Calculated properties

hybrid DFT (HSE06) run on MgO, gold-for-magnesium substitution, charge 0, spin 1/2, about D4h symmetry, nucleus: Mg with 6 O at 1.93 to 2.13 Å, 4.3 Å from the atom with the most spin, mean of 2 alike finished: quadrupole coupling eQVzz/h of ²⁵Mg = -11.1 MHz, field-gradient asymmetry η = 0.00, net spin on the atom (in its Voronoi cell) = -0.001 electrons